First-principles data

## reaction HCOOH* → HCO* + OH* on Ru(0001) precovered with 1.3 PhEt per nm², 1.59 nm² cell, PhEt: ethylbenzene
r2SCAN+rVV10//rev-vdW-DF2 results
remark: the same calculation in rev-vdW-DF2 missed its lab check on clean surfaces' barriers; an adsorbed state may be short-lived
reverse activation barrier from the separately adsorbed products: 0.94 eV

## CH4 dissociation to CH3 + H on Rh(111) with 7.9 preadsorbed CH3 per nm², 1.01 nm² cell
rev-vdW-DF2 results
remark: this method missed its lab check on clean surfaces' barriers; the layer rearranges into a higher form than its reference, and a lower one may exist; the barrier may be too high, as the path starts above the reactants' lowest state; the search may have missed a lower arrangement of the layer
reverse activation barrier from the separately adsorbed products: 0.34 eV

## CoSi2(111) surface reaction CHC(CH)N* → CHCCH* + N* (Si-terminated slab, 16.1 at./nm² of preadsorbed Si), 1.12 nm² cell
RPBE//rev-vdW-DF2 results
remark: the surface itself rearranges; the products may have a lower form, or attract
reverse activation barrier from the separately adsorbed products: 1.25 eV

## IrCl* → Ir* + Cl* on Si-precovered Ir(111) (16.5 Si/nm²), 1.03 nm² cell
RPBE//rev-vdW-DF2 results
remark: the surface itself rearranges; the layer has a lower arrangement that the search missed; the saddle has no imaginary mode on a rigid slab; counts from the reactant's rearranged layer; the top may be too high, as its layer is in a higher form than the reactant's; the layer is metastable
reverse activation barrier from the separately adsorbed products: 0.97 eV